GGA-PBEsol predicts that the band of the umbrella of CH3 bonded to In (2 modes per cell) at the reacting site after the step Hf-O-H* + InMe3 → Hf-O-InMe2* + CH4 (earlier: HfCl4 binds at O-H and loses Cl as HCl, then H2O replaces the grafted group's Cl with OH, releasing HCl (three times)) on alpha-cristobalite SiO2 (101) surface carrying 4.9 × 10¹⁴ single silanols/cm² (1.6 nm² surface cell) (remark: such values missed their lab check in r2SCAN+rVV10; noisy force constants; the product may have lower forms) has an intensity-weighted ⟨ν̃_harm⟩ of 1137 cm-1.